Computed values

* baddeleyite-type HfO₂, molybdenum atom occupying a hafnium lattice site (Mo_{Hf}), charge 0, spin 1, about C1 symmetry, nucleus: Hf with 7 O at 2.05 to 2.25 Å, 3.42 Å from the atom with the most spin: PBEsol on HSE06 geometries net spin on the atom (in its Voronoi cell) 0.006 electrons